Calculated properties

Within DFT (LDA), HfSnS$_{2}$Se$_{2}$ (No. 156) is found to have a formation energy of -1.01 eV per atom. Ga$_{2}$NCl (No. 31) was studied in rev-vdW-DF2, where its formation energy equals -0.44 eV per atom.